Calculated properties

sulvanite-type copper vanadium selenide was studied in DFT-HSE06, where its hole Fermi surface complexity factor (HSE06) equals 2.1, its smallest eigenvalue of the HSE06 hole effective mass tensor equals 0.70 m0, its HSE06-calculated hole mass mh along the highest-mass direction equals 0.70 m0, its minimum same-k energy spacing between the topmost valence band and the next near the valence band maximum in HSE06 equals 0.00 eV, its assured valence-band Fermi surface complexity factor Nv*K* from HSE06 equals 2.1 and its assured DOS mass md* for holes from HSE06 equals 1.14 m0.
Within DFT-HSE06, HgCd7Te8 in F-43m is found to have a computed band gap including spin-orbit coupling of 0.98 eV.
Substitutional Co on the Si site (Co_{Si}) in MgCdSi2P4 in I-4, No. 82 was studied in the study of a defect (r2SCAN, along one configuration coordinate), where its defect emission linewidth (FWHM) at room temperature equals 0.27 eV and its defect electron-phonon coupling strength (Huang-Rhys S) equals 6.0.
NaSi2N3 in Cmc21 was studied in HSE06+D3, where its magnetization M equals 0.00 μB per atom.
Within DFT-r2SCAN, Sc3Mg3Pt2 in P-62m, No. 189 is found to have a magnetization M of 0.00 μB per atom.
Within DFT-r2SCAN, pyrite-type palladium diarsenide is found to have a compression modulus of 122 GPa.
TiV2 in I4/mmm, No. 139 was studied in DFT-r2SCAN, where its maximum on-site magnetic moment equals 1.78 μ_B, its saturation magnetisation μ_0M_s equals 0.00 T, its magnitude of the spin polarisation of the Fermi-level density of states equals 0.00 % and its energy of the lowest non-ferromagnetic order relative to the ferromagnetic state equals -99 meV per magnetic atom.
Within B3LYP, Lu7Bi8ZrO32 in I222, No. 23 (remark: with spin-orbit coupling) is found to have a decomposition energy ΔEd (compound minus competing phases) of 91 meV atom⁻¹.
Ta2V3Si in P63/mmc, No. 194 was studied in DFT-r2SCAN, where its magnetization M equals 0.00 μB per atom.
Within DFT-r2SCAN, BaTiV2O8 in P-3m1, No. 164 is found to have a ΔG_OH* of 2.18 eV, an OER overpotential of 0.97 V, a ΔG(OH* → O*) of 2.20 eV and an unsigned offset of the step free energy ΔG(OH → O) from 1.6 eV of 0.60 eV.
Li4Tb3Sn4 in Immm was studied in DFT-r2SCAN, where its formation enthalpy equals -0.71 eV/atom.
Zn2Ge2AsP3 in C2, No. 5 was studied in DFT-HSE06, where its hole Fermi surface complexity factor (HSE06) equals 1.1, its smallest eigenvalue of the HSE06 hole effective mass tensor equals 0.37 m0, its HSE06-calculated hole mass mh along the highest-mass direction equals 0.45 m0, its minimum same-k energy spacing between the topmost valence band and the next near the valence band maximum in HSE06 equals 0.05 eV, its assured valence-band Fermi surface complexity factor Nv*K* from HSE06 equals 1.1 and its assured DOS mass md* for holes from HSE06 equals 0.43 m0.